First-principles data

Formula  Space group  Case  Functional  Remark  Surface formation energy [J/m²]
Rh7La3As4(112)  C2/m  -  r²SCAN  -  1.08
Ta3Ge2(100)  P4/mbm  -  r²SCAN  -  1.91
Bi5PS6(20-1)  C2/m  -  r²SCAN  -  0.25
TaZnO3(102)  P-1  -  r²SCAN  -  0.62
Sc2Si2O7 (scandium pyrosilicate)  P-1  (010)-oriented surface  r²SCAN  -  1.09
Ga3Zr2(100)  Fdd2  -  r2SCAN+rVV10  -  1.88
Cs16CaHg7I8Br24  Cm  (001) surface  r²SCAN  -  0.07
BaIn2Se4  Fddd  (112) surface  r2SCAN+rVV10  perhaps lowered by a distortion  0.47
Ta3Al2N  P4132  (111) surface  r²SCAN  -  2.37
orthorhombic tin(II) tungstate(100)  -  -  r²SCAN  -  0.37
B2 PdZr(110)  Pm-3m  -  r²SCAN  -  1.46
rhombohedral Ir3Te8(02-21)  -  -  r2SCAN+rVV10  -  0.84
Au3Pd(110)  I4/mmm  -  RPBE  -  0.81
Ga2Zn3Ba3(041)  Cmcm  -  r²SCAN  -  0.44
SbSe2(010)  C2/m  -  r2SCAN+rVV10  -  0.35
Al9Cu2Sr(101)  I4_1/amd  -  r²SCAN  -  0.81